Relaxed structures from a DFT study of one CO molecule in amorphous GeSe2

They can include metastable forms, forms that only their symmetry keeps from distorting, and reference structures, such as a clean host or a free molecule. Many lattices were held, and may come from another functional. Learned potentials proposed many of the starting structures, and made any amorphous part.

A cell of the film with one added CO (1 C, 34 Ge, 1 O and 68 Se atoms), relaxed in r2SCAN+rVV10:
104
Lattice="14.4029 -0.4137 -0.1666 -0.4284 14.7986 0.2895 -0.1702 0.2859 14.8278" pbc="T T T"
Se 12.739 0.116 -0.113
Ge 5.453 6.84 0.204
Se 5.294 4.461 0.501
Se 8.879 5.45 0.465
C 8.789 9.436 0.493
Se 9.117 12.719 0.849
Se 9.653 1.928 1.023
Se 0.658 12.641 0.991
Se 5.726 11.378 1.147
O 8.997 8.807 1.42
Ge 6.934 13.392 1.38
Se 12.697 5.101 1.477
Ge 3.383 8.179 1.954
Se 13.448 8.982 2.14
Se 5.664 7.735 2.423
Se 0.694 1.438 2.618
Se 1.844 6.507 2.612
Ge 5.058 4.323 2.868
Ge 12.506 6.948 2.951
Se 2.574 10.102 3.02
Se 11.64 -0.258 3.131
Se 7.452 -0.104 3.078
Ge 4.464 11.52 3.147
Se 4.553 1.985 3.191
Se 3.416 13.622 3.257
Se 7.159 4.726 3.911
Ge 3.28 5.467 4.138
Se 10.411 7.238 4.083
Ge 2.315 2.054 4.16
Ge 13.839 -0.131 4.325
Se -0.225 12.712 4.376
Se 13.84 6.483 4.881
Se 5.977 11.024 4.911
Ge 10.42 0.015 5.091
Ge 1.901 13.319 5.118
Ge 6.707 13.252 5.24
Se 9.355 2.195 5.29
Se 11.401 3.458 5.26
Ge 6.374 1.782 5.363
Se 1.878 4.042 5.357
Se 4.363 6.859 5.707
Ge 11.933 7.458 5.91
Se 2.314 0.596 6.019
Ge 6.129 5.241 6.009
Se 12.084 9.83 6.044
Se 8.88 12.828 6.075
Se 1.591 9.995 6.727
Se 5.307 14.441 6.725
Se 12.161 0.342 6.845
Se 2.812 11.978 6.894
Se 5.381 3.248 7.045
Se 7.923 6.367 7.083
Ge 11.775 4.144 7.534
Ge 13.901 10.195 7.556
Se 13.972 3.378 7.989
Se 11.511 6.471 8.014
Se 5.08 9.018 8.123
Se 1.656 6.777 8.176
Se -0.173 12.913 8.284
Ge 12.062 13.173 8.681
Ge 10.801 0.989 8.81
Ge 6.733 7.419 8.838
Se 10.477 11.469 8.756
Se 8.635 0.085 8.957
Se 6.673 11.5 9.05
Se 10.26 3.26 9.129
Ge 3.618 7.574 9.316
Se 13.316 9.138 9.597
Ge 8.63 12.618 9.803
Se 5.234 5.934 9.936
Se 2.436 0.258 10.034
Ge 0.559 7.871 10.005
Se 8.551 8.299 10.096
Se 12.368 -0.122 10.23
Se 2.476 4.064 10.249
Ge 0.127 4.361 10.412
Ge 7.301 10.159 10.935
Se 2.513 8.715 11.063
Se 13.701 5.936 11.178
Se 5.593 14.829 11.193
Ge 1.914 2.099 11.468
Se 14.097 2.298 11.907
Se 8.588 11.819 12.047
Ge 3.429 14.548 12.161
Se 5.567 9.361 12.337
Se 9.562 0.5 12.364
Se -0.355 13.562 12.387
Se 7.2 3.399 12.515
Ge 7.246 1.015 12.672
Se 11.013 4.304 12.925
Se 3.349 12.292 12.926
Se 6.898 7.593 13.342
Se 3.185 1.464 13.37
Se 11.358 8.024 13.459
Se 0.429 9.853 13.52
Ge 1.093 12.159 13.644
Ge 8.994 3.706 14.049
Se 11.378 11.35 14.314
Se 3.248 8.216 14.42
Ge 12.98 13.084 14.353
Ge 10.193 0.301 14.637
Ge 11.01 5.99 14.596
Se 6.139 0.652 14.728
Ge 12.817 9.492 14.651

A cell of the film with one added CO (1 C, 34 Ge, 1 O and 68 Se atoms), relaxed in r2SCAN+rVV10:
104
Lattice="14.4029 -0.4137 -0.1666 -0.4284 14.7986 0.2895 -0.1702 0.2859 14.8278" pbc="T T T"
Ge 5.521 6.893 0.27
Se 5.348 4.506 0.53
Se 8.901 5.468 0.516
Se 9.069 12.761 0.757
Se 9.637 1.939 0.998
Se 0.674 12.691 0.965
Se 5.696 11.411 1.109
Ge 6.898 13.425 1.343
Se 12.744 5.039 1.455
Ge 3.401 8.189 1.984
Se 13.502 8.903 2.194
Se 5.676 7.763 2.5
Se 0.706 1.425 2.598
Se 1.867 6.506 2.624
Ge 5.081 4.331 2.89
O 9.019 10.153 2.863
Ge 12.561 6.856 2.966
Se 2.564 10.121 3.008
Se 11.63 -0.259 3.095
Se 7.453 -0.101 3.056
Ge 4.456 11.534 3.122
Se 4.567 1.99 3.187
Se 3.4 13.631 3.243
C 9.989 10.583 3.274
Se 7.17 4.732 3.955
Ge 2.322 2.04 4.148
Se 10.449 7.114 4.068
Ge 3.292 5.46 4.156
Ge 13.83 -0.147 4.292
Se -0.246 12.692 4.348
Se 13.864 6.411 4.92
Se 5.964 11.027 4.886
Ge 10.421 0.007 5.064
Ge 1.879 13.302 5.095
Ge 6.698 13.251 5.215
Se 9.358 2.186 5.277
Se 11.416 3.434 5.257
Se 1.88 4.023 5.35
Ge 6.375 1.778 5.369
Se 4.352 6.842 5.751
Ge 11.949 7.42 5.908
Se 2.3 0.576 6.003
Ge 6.123 5.228 6.049
Se 12.102 9.791 6.018
Se 8.874 12.822 6.042
Se 1.594 9.97 6.716
Se 5.297 14.43 6.705
Se 12.167 0.334 6.818
Se 2.804 11.961 6.866
Se 5.375 3.224 7.063
Se 7.915 6.349 7.129
Ge 11.773 4.132 7.53
Ge 13.905 10.169 7.547
Se 13.977 3.392 7.986
Se 11.494 6.457 8.012
Se 1.665 6.777 8.212
Se 5.085 9.008 8.155
Se -0.174 12.895 8.25
Ge 12.061 13.159 8.646
Se 10.477 11.455 8.694
Ge 10.797 0.975 8.782
Se 8.631 0.07 8.908
Ge 6.735 7.414 8.883
Se 10.262 3.244 9.124
Se 6.675 11.495 9.062
Ge 3.621 7.577 9.358
Se 13.317 9.137 9.6
Ge 8.65 12.612 9.763
Se 2.384 0.262 10.025
Se 5.237 5.946 10.006
Ge 0.563 7.878 10.034
Se 8.567 8.302 10.111
Se 12.354 -0.146 10.204
Se 2.459 4.067 10.276
Ge 0.112 4.372 10.415
Se 5.988 0.07 10.888
Ge 7.335 10.172 10.949
Se 2.513 8.729 11.095
Se 13.697 5.945 11.2
Ge 1.866 2.095 11.468
Se 14.045 2.3 11.888
Se 8.668 11.834 12.01
Ge 3.392 14.56 12.141
Se 9.525 0.573 12.306
Se 5.625 9.412 12.399
Se -0.434 13.477 12.362
Se 7.16 3.46 12.519
Ge 7.207 1.07 12.652
Se 10.976 4.329 12.909
Se 3.322 12.296 12.879
Se 3.127 1.449 13.37
Se 7.016 7.721 13.479
Se 11.34 8.042 13.537
Se 0.444 9.837 13.57
Ge 1.077 12.156 13.632
Ge 8.963 3.742 14.05
Ge 12.956 13.068 14.356
Se 3.315 8.242 14.45
Se 11.375 11.318 14.477
Ge 10.17 0.338 14.569
Ge 11.026 5.978 14.619
Se 12.547 0.402 14.674
Se 6.11 0.702 14.713
Ge 12.843 9.469 14.719

A cell of the film with one added CO (1 C, 34 Ge, 1 O and 68 Se atoms), relaxed in r2SCAN+rVV10:
104
Lattice="14.4029 -0.4137 -0.1666 -0.4284 14.7986 0.2895 -0.1702 0.2859 14.8278" pbc="T T T"
Se 12.789 0.114 -0.094
Se 6.372 0.385 -0.058
Ge 5.582 6.874 0.311
Se 8.981 5.468 0.53
Se 5.424 4.492 0.587
Se 9.187 12.732 0.887
Se 9.716 1.949 1.057
Se 0.643 12.623 1.054
Se 5.866 11.36 1.186
Ge 7.007 13.407 1.41
Se 12.822 5.093 1.484
Ge 3.463 8.181 2.027
Se 13.537 8.977 2.166
Se 5.735 7.753 2.542
Se 0.759 1.597 2.594
Se 1.913 6.539 2.736
Ge 5.145 4.353 2.948
Ge 12.58 6.944 2.946
Se 2.631 10.156 2.964
Se 7.489 -0.088 3.108
Se 11.621 -0.115 3.131
Ge 4.527 11.561 3.128
Se 3.449 13.66 3.137
Se 4.632 2.017 3.257
Se 7.242 4.746 3.998
Se 10.432 7.175 3.991
Ge 2.374 2.099 4.182
Ge 3.366 5.483 4.234
Se -0.341 12.876 4.209
Ge 13.847 0.029 4.278
Se 13.852 6.545 4.932
Se 6.01 11.053 4.925
Ge 1.833 13.345 4.913
Ge 10.421 0.092 5.113
Se 11.428 3.493 5.304
Ge 6.753 13.268 5.27
Ge 6.427 1.775 5.438
Se 9.347 2.257 5.352
Se 1.983 4.045 5.461
Se 4.454 6.867 5.809
Ge 11.877 7.465 5.879
Se 2.332 0.536 5.955
Ge 6.218 5.246 6.1
Se 11.883 9.825 6.12
Se 8.934 12.879 6.106
Se 1.261 9.965 6.182
Se 2.708 11.766 6.484
Se 5.316 14.426 6.74
Se 12.179 0.393 6.851
Se 5.467 3.247 7.128
Se 8.018 6.371 7.165
Ge 13.851 10.168 7.444
Ge 11.827 4.176 7.567
Se 14.028 3.405 7.988
Se 11.54 6.509 8.012
Se -0.178 12.905 8.103
Se 1.804 6.831 8.194
Se 5.174 8.993 8.26
Ge 12.113 13.209 8.658
Ge 10.864 1.02 8.849
Se 10.538 11.505 8.829
Ge 6.849 7.405 8.944
Se 8.692 0.124 9.009
Se 6.762 11.503 9.088
Se 10.334 3.291 9.181
Ge 3.736 7.511 9.436
C 2.65 11.228 9.451
Se 13.542 9.234 9.609
O 3.341 12.025 9.884
Ge 8.689 12.658 9.853
Se 5.372 5.883 10.026
Ge 0.669 7.856 10.026
Se 2.471 0.234 10.115
Se 12.48 -0.089 10.217
Se 8.649 8.323 10.194
Se 2.524 4.065 10.256
Ge 0.174 4.368 10.415
Se 6.06 0.049 10.956
Ge 7.368 10.186 10.996
Se 13.686 5.949 11.108
Se 2.608 8.468 11.272
Ge 1.963 2.115 11.5
Se 14.142 2.322 11.923
Se 8.632 11.874 12.1
Ge 3.479 14.568 12.249
Se 9.614 0.535 12.396
Se 5.656 9.392 12.432
Se -0.307 13.561 12.433
Se 7.246 3.43 12.561
Ge 7.296 1.042 12.709
Se 11.069 4.304 12.95
Se 3.436 12.371 13.168
Se 3.238 1.525 13.411
Se 7.065 7.713 13.512
Se 11.428 8.02 13.501
Se 0.505 9.867 13.544
Ge 1.145 12.181 13.72
Ge 9.05 3.727 14.087
Se 11.409 11.31 14.349
Ge 12.99 13.063 14.381
Se 3.354 8.191 14.505
Ge 11.105 5.981 14.629
Ge 10.247 0.32 14.666
Ge 12.895 9.489 14.677

A cell of the film with one added CO (1 C, 34 Ge, 1 O and 68 Se atoms), relaxed in r2SCAN+rVV10:
104
Lattice="14.4029 -0.4137 -0.1666 -0.4284 14.7986 0.2895 -0.1702 0.2859 14.8278" pbc="T T T"
Ge 5.558 6.924 0.256
Se 5.294 4.54 0.475
Se 8.883 5.46 0.555
Se 8.994 12.763 0.824
Se 0.706 12.857 0.834
Se 9.591 1.935 0.951
Se 5.537 11.482 1.06
Ge 6.801 13.47 1.307
Se 12.679 4.988 1.47
Ge 3.426 8.223 1.964
Se 13.63 8.779 2.21
Se 5.691 7.758 2.502
Se 0.65 1.386 2.571
Se 1.859 6.552 2.555
Ge 5.026 4.33 2.828
Se 7.388 -0.049 3.013
Ge 12.527 6.816 2.967
Se 2.551 10.11 3.041
Se 4.492 1.993 3.101
Ge 4.414 11.555 3.124
Se 3.373 13.656 3.231
Se 11.221 14.503 3.321
Se 7.115 4.688 3.903
Se 10.43 7.278 4.022
Ge 2.275 2.046 4.097
Ge 3.249 5.474 4.091
Ge 13.816 -0.206 4.252
Se -0.193 12.654 4.359
Se 6.004 11.041 4.806
Se 13.752 6.235 4.933
Ge 10.45 -0.001 4.999
Ge 1.914 13.33 5.115
Se 9.339 2.148 5.241
Se 11.301 3.519 5.207
Se 1.794 4.047 5.249
Ge 6.692 13.277 5.161
Ge 6.298 1.769 5.31
Se 4.317 6.828 5.708
Ge 11.936 7.442 5.89
Se 12.316 9.791 5.882
Se 8.875 12.82 5.946
Se 2.27 0.625 5.983
Ge 6.051 5.174 5.99
Se 12.222 0.392 6.706
Se 5.294 14.419 6.684
Se 1.762 9.988 6.777
Se 2.935 12.014 6.849
Se 5.24 3.191 6.987
Se 7.887 6.193 7.077
Ge 11.674 4.166 7.5
Ge -0.362 10.623 7.673
Se 13.901 3.49 7.969
Se 11.39 6.496 7.982
Se 1.672 6.805 8.194
Se 5.177 8.901 8.162
Se -0.009 12.938 8.226
Se 10.7 11.485 8.379
Ge 12.218 13.237 8.53
Ge 10.772 0.941 8.674
Ge 6.751 7.223 8.87
Se 6.955 11.28 8.957
Se 10.174 3.197 9.064
Se 8.252 14.679 9.214
Ge 3.647 7.535 9.36
Se 13.357 9.187 9.531
Ge 8.905 12.433 9.641
Se 2.153 0.381 10.009
Se 5.189 5.829 9.998
Ge 0.586 7.924 10.015
Se 12.387 -0.103 10.102
Se 8.647 7.976 10.086
Se 2.328 4.145 10.357
Ge -0.019 4.464 10.413
Se 5.724 0.493 10.775
Ge 7.588 9.957 10.844
Se 2.555 8.72 11.088
Se 13.627 6.066 11.178
Ge 1.664 2.172 11.505
Se 9.234 11.417 11.781
Se 13.84 2.403 11.876
Se 13.714 12.844 12.107
Ge 3.213 14.67 12.072
Se 9.354 0.496 12.266
Se 5.81 9.373 12.309
C 6.305 12.397 12.263
Se 7.139 3.549 12.499
Ge 7.079 1.169 12.616
Se 3.179 12.349 12.655
Se 10.927 4.387 12.877
O 6.465 12.848 13.302
Se 2.88 1.434 13.402
Se 7.105 7.672 13.493
Ge 0.987 12.172 13.544
Se 11.295 8.083 13.615
Se 0.452 9.831 13.628
Ge 8.934 3.77 14.036
Ge 12.886 13.065 14.335
Se 3.397 8.346 14.427
Ge 10.06 0.309 14.517
Se 12.445 0.409 14.544
Ge 10.999 5.985 14.63
Se 6.008 0.767 14.685
Ge 12.854 9.456 14.786
Se 11.37 11.315 14.781

A cell of the film with one added CO (1 C, 34 Ge, 1 O and 68 Se atoms), relaxed in r2SCAN+rVV10:
104
Lattice="14.4688 0.1733 -0.3084 0.1747 14.6776 0.3222 -0.3135 0.3205 15.156" pbc="T T T"
Ge 10.18 3.694 0.052
Ge 1.496 3.242 0.368
Se 0.749 5.514 0.511
Se 4.134 7.558 0.547
Se 11.567 9.033 0.58
Ge 2.454 9.213 0.609
Se 6.355 12.508 0.564
Se 12.205 4.709 0.826
Ge 14.372 0.911 0.903
Ge 4.806 14.401 0.957
Ge 6.835 2.917 1.234
Se 8.201 9.933 1.557
Se 0.301 13.024 1.634
Se 10.321 13.078 1.568
Se 12.232 1.466 1.831
Se 6.085 5.102 1.933
Se 9.11 2.818 1.968
Se 5.653 1.174 2.269
Se 1.544 1.992 2.397
Ge 10.156 8.714 2.477
Se 1.383 9.497 2.708
Ge 5.638 11.978 2.741
Se 9.402 6.525 2.83
Ge 11.559 5.533 2.946
Se 3.726 13.314 2.888
Se 5.262 9.627 3.039
Ge 9.12 11.687 3.057
Se 13.305 7.111 3.205
Ge 11.6 14.213 3.224
Ge 3.206 9.649 4.202
Ge 6.159 4.635 4.266
Se 10.441 10.143 4.34
Se 7.354 12.566 4.333
Se 9.902 0.263 4.573
Se 13.145 13.042 4.583
Se 11.503 3.953 4.726
Se 7.355 2.648 4.803
Se 3.991 4.017 5.083
Se 2.597 11.583 5.434
Ge 13.292 7.574 5.546
Se 14.293 9.721 5.542
Se 7.054 6.461 5.629
Se 3.448 7.779 5.617
Ge 5.334 2.307 6.026
Se 4.744 14.754 6.217
Ge 11.668 13.851 6.289
Se 11.104 7.622 6.447
Ge 10.593 5.328 6.458
Ge 1.548 8.303 6.947
Se 10.576 11.884 7.138
Se 8.296 5.247 7.155
Se 0.354 6.272 7.306
Se 12.523 0.656 7.427
Ge 3.123 11.373 7.736
Ge 3.288 0.222 7.902
Se 2.182 2.334 7.874
Se 5.504 11.549 7.872
Ge 10.416 1.887 7.954
Se 6.029 2.778 8.234
Se 11.779 4.142 8.225
Se 1.753 13.251 8.282
Se 2.234 9.485 8.897
Se 3.801 5.845 8.978
Se 12.852 9.315 9.033
Ge 3.924 3.468 9.055
Ge 9.81 12.36 9.328
Se 8.122 14.027 9.639
Ge 6.022 12.852 9.797
Se 8.873 10.261 9.885
Se 9.84 6.979 10.213
Se 10.802 1.3 10.334
Se 4.513 14.581 10.341
O 14.218 2.53 10.452
Ge 11.132 5.017 10.478
Se 11.725 12.962 10.609
Ge 11.954 7.928 10.737
C 0.42 1.437 10.776
Ge 12.871 10.91 10.781
Se 7.739 3.7 10.894
Se 13.157 5.955 11.277
Se 3.72 3.166 11.4
Ge 3.757 5.541 11.355
Ge 9.957 3.104 11.519
Se 0.587 11.552 11.538
Se 5.777 11.67 11.844
Ge 7.982 10.887 11.999
Se 2.053 6.901 12.256
Se 11.885 9.544 12.468
Se 5.57 6.423 12.655
Ge 7.154 4.694 12.963
Se 7.963 8.913 13.315
Se 9.35 12.253 13.446
Se 10.448 2.289 13.683
Ge 0.55 11.32 13.883
Se 3.181 0.689 14.003
Se 14.174 2.343 13.973
Se 6.46 2.748 14.079
Se 8.919 5.843 14.057
Ge 2.49 6.254 14.545
Se 0.178 9.027 14.513
Se 13.333 12.964 14.497
Se 3.312 4.012 14.586
Ge 9.325 10.265 14.69
Se 2.73 11.608 14.734

A cell of the film with one added CO (1 C, 34 Ge, 1 O and 68 Se atoms), relaxed in r2SCAN+rVV10:
104
Lattice="14.4688 0.1733 -0.3084 0.1747 14.6776 0.3222 -0.3135 0.3205 15.156" pbc="T T T"
Ge 10.174 3.684 0.05
Ge 1.493 3.241 0.349
Se 0.749 5.512 0.516
Se 4.135 7.552 0.561
Se 11.586 9.077 0.611
Ge 2.455 9.21 0.625
Se 6.342 12.497 0.558
Se 12.191 4.726 0.816
Ge 14.351 0.916 0.866
Ge 4.785 14.384 0.94
Ge 6.824 2.896 1.216
Se 8.207 9.964 1.556
Se 0.243 13.023 1.586
Se 10.312 13.106 1.567
Se 12.234 1.491 1.838
Se 6.076 5.082 1.915
Se 9.097 2.815 1.964
Se 5.64 1.155 2.25
Se 1.543 1.968 2.363
Ge 10.154 8.745 2.49
Se 1.396 9.514 2.725
Ge 5.63 11.981 2.741
Se 9.396 6.553 2.818
Ge 11.552 5.555 2.937
Se 3.707 13.302 2.875
Se 5.279 9.629 3.058
Ge 9.111 11.72 3.063
Se 13.298 7.133 3.203
Ge 11.601 14.233 3.22
Ge 6.136 4.609 4.248
Ge 3.221 9.646 4.218
Se 7.34 12.604 4.327
Se 10.418 10.173 4.358
Se 9.912 0.271 4.582
Se 13.154 13.056 4.568
Se 11.5 3.97 4.715
Se 7.319 2.619 4.797
Se 3.959 4.003 5.053
Ge 13.285 7.586 5.547
Se 2.623 11.576 5.46
Se 7.032 6.436 5.612
Se 3.444 7.76 5.612
Se 14.299 9.728 5.557
Ge 5.293 2.299 6.019
Se 4.7 14.749 6.229
Ge 11.696 13.872 6.287
Ge 10.58 5.335 6.449
Se 11.091 7.631 6.437
Ge 1.551 8.295 6.949
Se 8.283 5.23 7.138
Se 10.629 11.902 7.158
Se 0.343 6.271 7.302
Se 12.56 0.682 7.413
Ge 3.161 11.358 7.759
Ge 3.278 0.218 7.936
Se 2.134 2.309 7.919
Se 5.542 11.551 7.896
Ge 10.441 1.873 7.99
Se 5.99 2.797 8.22
Se 11.759 4.157 8.229
Se 1.775 13.215 8.33
Se 2.268 9.457 8.9
Se 3.764 5.844 8.975
Se 12.822 9.312 9.022
Ge 3.885 3.467 9.059
Ge 9.857 12.383 9.347
Se 8.161 14.043 9.651
Ge 6.055 12.867 9.814
Se 8.909 10.285 9.891
Se 9.818 6.989 10.214
Se 10.951 1.332 10.354
Se 4.55 14.596 10.358
Ge 11.105 5.027 10.49
Se 11.775 12.977 10.633
Ge 11.937 7.933 10.738
Ge 12.881 10.898 10.778
Se 7.754 3.599 10.882
O 1.028 0.627 10.953
Se 13.134 5.959 11.29
C 0.035 0.292 11.397
Se 3.695 3.173 11.406
Ge 3.749 5.545 11.353
Ge 9.987 3.082 11.533
Se 0.642 11.409 11.522
Se 5.812 11.682 11.857
Ge 8.017 10.899 12.008
Se 2.059 6.917 12.265
Se 11.888 9.544 12.472
Se 5.598 6.396 12.622
Ge 7.151 4.638 12.929
Se 8.001 8.927 13.325
Se 9.377 12.275 13.45
Se 10.458 2.268 13.701
Se 14.158 2.367 13.941
Ge 0.554 11.294 13.874
Se 3.161 0.666 13.983
Se 8.906 5.806 14.022
Se 6.448 2.707 14.065
Se 13.335 12.976 14.413
Ge 2.488 6.259 14.55
Se 3.311 4.018 14.579
Se 0.168 9.017 14.55
Ge 9.348 10.293 14.703
Se 2.728 11.595 14.73

A cell of the film with one added CO (1 C, 34 Ge, 1 O and 68 Se atoms), relaxed in r2SCAN+rVV10:
104
Lattice="14.4688 0.1733 -0.3084 0.1747 14.6776 0.3222 -0.3135 0.3205 15.156" pbc="T T T"
Ge 10.174 3.695 0.065
Ge 1.514 3.225 0.382
Se 0.781 5.497 0.581
Se 4.149 7.555 0.582
Se 11.57 9.052 0.599
Ge 2.463 9.207 0.628
Se 6.344 12.494 0.562
Se 12.189 4.743 0.826
Ge 14.367 0.905 0.878
Ge 4.795 14.385 0.951
Ge 6.834 2.891 1.23
Se 8.203 9.949 1.563
Se 0.271 13.017 1.617
Se 10.316 13.1 1.567
Se 12.238 1.482 1.819
Se 6.092 5.081 1.922
Se 9.106 2.816 1.981
Se 5.645 1.153 2.264
Se 1.553 1.948 2.391
Ge 10.155 8.735 2.494
Se 1.395 9.51 2.726
Ge 5.637 11.979 2.747
Se 9.391 6.549 2.85
Se 3.717 13.303 2.889
Ge 11.552 5.564 2.95
Se 5.281 9.629 3.07
Ge 9.118 11.71 3.058
Se 13.287 7.155 3.215
Ge 11.602 14.234 3.219
Ge 3.219 9.651 4.219
Ge 6.131 4.603 4.253
Se 7.353 12.598 4.328
Se 10.435 10.173 4.351
Se 9.92 0.288 4.579
Se 13.159 13.066 4.571
Se 11.52 3.982 4.73
Se 7.291 2.603 4.815
Se 3.935 4.012 5.022
Se 2.613 11.579 5.464
Se 7.012 6.414 5.638
Ge 13.277 7.601 5.562
Se 3.448 7.768 5.619
Se 14.301 9.739 5.571
Ge 5.25 2.311 6.017
Se 4.642 14.767 6.216
Ge 11.699 13.886 6.287
Ge 10.584 5.345 6.459
Se 11.083 7.643 6.457
Ge 1.553 8.298 6.955
Se 8.286 5.2 7.14
Se 10.62 11.922 7.157
Se 0.337 6.28 7.311
Se 12.564 0.684 7.423
Ge 3.158 11.356 7.761
Se 5.538 11.609 7.857
Ge 10.449 1.874 8.007
Se 2.071 2.271 7.98
Se 5.942 2.821 8.215
Se 11.758 4.166 8.241
Se 1.76 13.196 8.349
Ge 3.426 14.885 8.264
C 6.634 8.308 8.466
Se 2.288 9.45 8.907
Se 3.654 5.806 9
Se 12.848 9.32 9.04
Ge 3.832 3.44 9.086
Ge 9.864 12.41 9.349
O 6.101 8.151 9.459
Se 8.156 14.059 9.657
Ge 6.056 12.878 9.805
Se 8.947 10.304 9.897
Se 9.82 7.006 10.215
Se 10.97 1.346 10.373
Se 4.543 14.599 10.355
Ge 11.099 5.039 10.497
Se 11.778 12.99 10.637
Ge 11.941 7.944 10.746
Ge 12.886 10.914 10.79
Se 7.748 3.585 10.889
Se 13.126 5.966 11.306
Se 3.701 3.146 11.436
Ge 3.722 5.519 11.38
Ge 9.985 3.093 11.544
Se 0.622 11.499 11.545
Se 5.803 11.657 11.825
Ge 8.014 10.896 12.002
Se 2.043 6.89 12.307
Se 11.894 9.554 12.481
Se 5.58 6.37 12.638
Ge 7.14 4.619 12.938
Se 7.984 8.92 13.31
Se 9.355 12.268 13.463
Se 10.47 2.287 13.712
Ge 0.556 11.296 13.891
Se 3.16 0.668 14.004
Se 14.191 2.355 13.954
Se 8.887 5.804 14.03
Se 6.464 2.685 14.083
Se 0.184 9.01 14.541
Se 13.331 12.951 14.466
Se 3.332 4.006 14.609
Ge 2.505 6.245 14.59
Ge 9.33 10.274 14.7
Se 2.734 11.595 14.741

A cell of the film with one added CO (1 C, 34 Ge, 1 O and 68 Se atoms), relaxed in r2SCAN+rVV10:
104
Lattice="14.4688 0.1733 -0.3084 0.1747 14.6776 0.3222 -0.3135 0.3205 15.156" pbc="T T T"
Ge 10.187 3.671 0.065
Ge 1.512 3.224 0.272
Se 0.732 5.486 0.441
Se 4.128 7.546 0.555
Se 11.614 9.117 0.602
Ge 2.456 9.211 0.612
Se 6.344 12.495 0.56
Ge 14.388 0.905 0.836
Se 12.183 4.719 0.877
Ge 4.798 14.385 0.945
Ge 6.829 2.897 1.222
Se 8.223 10.002 1.54
Se 0.248 13.013 1.589
Se 10.341 13.128 1.561
Se 12.308 1.504 1.883
Se 6.072 5.076 1.934
Se 9.1 2.794 1.965
Se 5.651 1.155 2.258
Se 1.645 1.932 2.261
Ge 10.168 8.781 2.468
Se 1.39 9.5 2.712
Ge 5.633 11.976 2.744
Se 9.364 6.61 2.774
Se 3.71 13.3 2.875
Ge 11.484 5.556 2.977
Se 5.28 9.624 3.064
Ge 9.129 11.747 3.054
Ge 11.645 14.234 3.221
Se 13.287 7.064 3.253
Ge 3.213 9.634 4.212
Ge 6.143 4.615 4.271
Se 10.434 10.194 4.345
Se 7.349 12.611 4.321
Se 9.934 0.273 4.565
Se 13.166 13.037 4.585
Se 11.23 3.968 4.732
Se 7.34 2.635 4.828
Se 3.972 4.003 5.095
C 0.251 2.025 5.199
O 0.044 3.141 5.28
Se 2.605 11.565 5.451
Se 7.02 6.476 5.588
Ge 13.268 7.567 5.583
Se 3.425 7.746 5.607
Se 14.284 9.709 5.555
Ge 5.311 2.29 6.036
Se 4.669 14.758 6.212
Ge 11.697 13.865 6.287
Ge 10.49 5.369 6.51
Se 11.065 7.648 6.455
Ge 1.54 8.286 6.954
Se 10.602 11.9 7.138
Se 8.197 5.332 7.218
Se 0.332 6.272 7.347
Se 12.548 0.668 7.429
Ge 3.149 11.353 7.75
Se 5.531 11.544 7.883
Ge 10.433 1.861 8.009
Se 2.143 2.291 8.017
Se 6.017 2.726 8.246
Se 11.728 4.168 8.231
Se 1.763 13.215 8.309
Ge 3.454 14.881 8.261
Se 2.264 9.455 8.898
Se 3.823 5.821 8.963
Se 12.84 9.31 9.024
Ge 3.934 3.444 9.093
Ge 9.841 12.362 9.333
Se 8.145 14.018 9.651
Ge 6.044 12.838 9.815
Se 8.91 10.257 9.882
Se 9.827 6.982 10.242
Se 10.966 1.328 10.37
Se 4.532 14.555 10.366
Ge 11.124 5.024 10.509
Se 11.758 12.965 10.606
Ge 11.947 7.935 10.739
Ge 12.886 10.904 10.771
Se 7.781 3.608 10.892
Ge 3.798 5.56 11.344
Se 13.155 5.967 11.287
Se 3.752 3.19 11.44
Se 0.62 11.506 11.514
Ge 10.009 3.08 11.552
Se 5.809 11.634 11.848
Ge 8.023 10.877 11.999
Se 2.095 6.934 12.229
Se 11.9 9.552 12.468
Se 5.641 6.421 12.616
Ge 7.178 4.651 12.937
Se 8.033 8.921 13.338
Se 9.37 12.287 13.422
Se 10.468 2.256 13.719
Se 14.169 2.33 13.893
Ge 0.561 11.302 13.86
Se 3.204 0.67 13.972
Se 8.941 5.802 14.034
Se 6.46 2.721 14.069
Se 13.329 12.955 14.427
Ge 2.486 6.269 14.518
Se 0.184 9.018 14.514
Se 3.341 4.041 14.553
Ge 9.372 10.317 14.693
Se 2.732 11.601 14.726
